DFT results

Q: What does HISS give for the (11-20) surface of Y2PdAs2 (space group P63mc) (6.4 Å film) (remark: doubtful: this k-mesh is coarse for a metal)?
A: The valence band maximum below the vacuum level is 4.21 eV.

Task: estimate the HISS result for GaB4As5 (space group No. 44).
Answer: theoretical direct band gap 1.492 eV